{"compound": "freestanding (110)-oriented film of GeO2 in the α-PbO2 structure (Pbcn, 4 cation layers thick)", "system": "Miller indices referred to a 4.3 × 5.3 × 4.8 Å cell, 3 H2O adsorbed per 33 Å² surface cell on each side", "method": "r²SCAN+rVV10", "remark": "not checked against measurements", "surface stress component parallel to the 4.77 Å lattice vector (positive = tensile) [N/m]": -1.60, "surface stress component perpendicular to the 4.77 Å axis (positive in tension) [N/m]": -0.19, "magnitude of the surface shear stress along the 4.77 Å cell edge [N/m]": 0.00}